| compound | symmetry | system | method | result |
|---|---|---|---|---|
| Br2 Co1 S2 W1 | - | freestanding sheet | revPBE | average DOS within approximately ±0.2 eV of the Fermi level 0.488 states/eV per atom; spin polarization P close to the Fermi level 20.25 %; largest atomic spin magnetic moment 0.871 Bohr magnetons |
| Ga1 In2 P3 | P3m1 | - | MACE-MPA-0 (machine-learned potential) | formation energy from the elements -0.27 eV/atom |